Simulation summary

fluorite CaF$_{2}$ (110) deposited on cubic Y$_{2}$O$_{3}$ (110) by r²SCAN+rVV10 with HSE06 band edges → hole barrier from CaF$_{2}$ into Y$_{2}$O$_{3}$ -2.95 eV, electron barrier from Y$_{2}$O$_{3}$ into CaF$_{2}$ 0.865 eV